Computed values

LAK ΔSCF on r2SCAN geometries run on amorphous In-Zn oxide (In:Zn = 1:1), metal atom (of those within 4 Å) whose 1s level changes most at an O vacancy (charge +2) (remark: not checked against measurements; a learned potential made the glass; some sites aren't minima in HSE06; some sites include a lasting rearrangement of the glass) finished: scatter (1σ) of the core-level In 3d binding-energy shift (over 15 sites where that is In) = 0.27 eV
HSE06 ΔSCF on r2SCAN geometries run on amorphous In-Ga-Zn oxide (In:Ga:Zn = 3:1:1), nearest metal to an H on metal at interstitial H (charge -1) (remark: not checked against measurements; a learned potential made the glass; some sites aren't minima in HSE06; some sites include a lasting rearrangement of the glass; most sites probably have a lower form) finished: scatter (1σ) of the core-level In 3d binding-energy shift (over 18 sites where that is In) = 0.18 eV
r2SCAN ΔSCF run on In2O3 in the amorphous phase, metal atom (of those within 4 Å) whose 1s level changes most at an O vacancy (charge +2) (remark: not checked against measurements; a learned potential made the glass; some sites aren't minima in HSE06; some sites include a lasting rearrangement of the glass) finished: scatter (1σ) of the core-level In 3d binding-energy shift (over 29 sites where that is In) = 0.23 eV
r2SCAN ΔSCF run on InGaZnO4 in the amorphous phase, metal atom (of those within 4 Å) whose 1s level changes most at an O vacancy (charge +2) (remark: not checked against measurements; a learned potential made the glass; some sites include a lasting rearrangement of the glass) finished: scatter (1σ) of the core-level In 3d binding-energy shift (over 24 sites where that is In) = 0.24 eV, scatter (1σ) of the core-level Zn 2p binding-energy shift (over 36 sites where that is Zn) = 0.43 eV